First-principles data

compound; space group; system; theory; remark; result; experiment
Al4P3Sb; R3m; +1.2% uniaxial strain along [0001]; DFT-PBEsol; -; "lowest optical phonon at the zone centre (negative if imaginary) 52.83 cm⁻¹; mean lattice thermal conductivity at 300 K 23.05 W/(m K); lattice thermal conductivity across the c axis at 300 K 30.11 W/(m K); mean lattice thermal conductivity at 300 K with a single isotope of each element 23.24 W/(m K)"; -
GaPdBa; P4/nmm; -; DFT-PBEsol; without LO-TO splitting; highest zone-center phonon frequency 183 cm-1; -
trigonal selenium; P3_121; biaxially strained by -3% in the (10-10) plane; rev-vdW-DF2; without LO-TO splitting; highest zone-center phonon frequency 207 cm-1; unstrained Se (trigonal, P3121): highest zone-centre phonon 237 cm⁻¹ (A1 mode, Raman scattering)
Al6P2As3Sb; P-4m2; -; AK13; doubtful; mean electron effective mass 0.48 m_e; -